DFT results

Crystal & Space group & System & Theory & Remark & Result & experiment \\
\hline
trigonal RbKSn2Bi2 & P3m1, trigonal & - & HSE06 & - & calculated electronic gap between occupied and empty levels 0.153 eV & - \\
stannite Cu2CdSnSe4 & I-42m & Mn substituting for Cu, 1 in 10 & HSE06 & doubtful: the moment doesn't fit the electron count, so bands are partly filled on this k-mesh & calculated largest gap near EF 0.554 eV; calculated electronic gap between occupied and empty levels 0.000 eV; cell spin magnetic moment 4.75 μ_B; largest local magnetic moment (spin contribution) 4.532 μ_B & undoped Cu2CdSnSe4 (tetragonal, I-42m): band gap 0.89 eV \\
LaCu3P2 & C2/m & - & MACE-MPA-0 (machine-learned potential) & - & G_VRH 42.53 GPa; aggregate Young's modulus Y (VRH) 111.3 GPa; isotropic Poisson ratio (VRH) 0.308; isotropic aggregate VP 4.822 km/s; S-wave velocity of the polycrystalline material 2.538 km/s; Debye temperature from elastic constants 332.5 K & - \\
hexagonal La2PdAs2 & P6_3/mmc, hexagonal & Pt substitutional on Pd (Pt_Pd), substituted fraction x = 1/6 & HSE06 & - & substitution energy -0.1 eV & - \\
orthorhombic Zr3Sc3Sn2 & Fmmm, orthorhombic & - & HSE06 & - & density of states within about 0.4 eV of the Fermi energy 0.945 states/eV per atom & - \\
(11-20)-oriented rhombohedral Mg2CdZn2Se5 surface & R3m, rhombohedral & t_film = 6.2 Å & HSE06 & - & average nearest-neighbor distance 2.477 Å; film thickness measured between the outermost atomic centers 4.680 Å; separation of the closest pair of atoms 2.391 Å & - \\
monoclinic CaTlI3 & P2_1/m, monoclinic & freestanding sheet, number of layers: 4 & rVV10 & - & cleavage energy 0.3 J/m² & - \\
(110)-oriented tetragonal LaScAl2 surface & P4/mmm, tetragonal & t_film = 12.5 Å & LDA & doubtful: it includes the strain energy of another functional's geometry & surface energy 1.2 J/m² & - \\
(110)-oriented cubic MgAgP surface & F-43m, cubic & t_film = 8.6 Å & TASK & - & IP 3.9 eV & - \\
(10-10)-oriented hexagonal Ca6NiSb2 surface & P-62m, hexagonal & t_film = 21.4 Å & HSE06 & doubtful: it includes the strain energy of another functional's geometry & surface energy 0.5 J/m² & - \\
(110)-oriented cubic MgAu2Sn surface & Fm-3m, cubic & t_film = 7.1 Å & HSE06 & - & calculated band gap 0.0 eV & - \\
(10-10)-oriented rhombohedral Sc2GeSe surface & R-3m, rhombohedral & t_film = 4.4 Å & r2SCAN & - & surface energy 1.2 J/m² & - \\
WCo3 & - & (100)-oriented slab, film thickness ca. 8 Å, {0001} surface in the underlying hexagonal setting, Cu substitution at the outermost Co positions & PBEsol & - & average nearest-neighbor distance 2.425 Å; thickness excluding van der Waals radii 6.390 Å; separation between a replacement atom and the closest atom in the rest of the thin film 2.545 Å & - \\
(110)-oriented tetragonal RhCo surface & I4_1/amd, tetragonal & t_film = 5.1 Å & HSE06 & doubtful & spin polarisation of the electronic states near the Fermi level -29.82 % & - \\
Pd4AuCu & P4/mmm & (101) surface, 10.7 Å film & r2SCAN+SOC & - & vacuum work function 4.8 eV & - \\
tetragonal Zr2AgAl & P4/mmm, tetragonal & neutral Al interstitial (Al_i), calculated in a cell of 32 atoms & rMS-RPBEl & - & density of states within about 0.4 eV of the Fermi energy 0.705 states/eV per atom & - \\